DFT results

* Co (P63/mmc), step along [-12-10] on the (10-10) surface, unreconstructed, terrace ending in a close pair of planes, one layer high, from the vicinal (30-31) surface with terraces 11.9 Å wide, second lowest-energy edge termination in PBEsol, whose least coordinated atom is Co with 6 neighbours: LDA on rescaled PBEsol geometries (remark: such dipoles came out smaller than the few measured ones) electric dipole moment of one repeat length of step (positive for work function change ΔΦ < 0) 0.203 D